Computed values

When SrCaMg2Zn2Ge4 in C222, orthorhombic is calculated with PBEsol, the mean interatomic distance between calcium and its 16 nearest neighbouring atoms is 3.413 Å.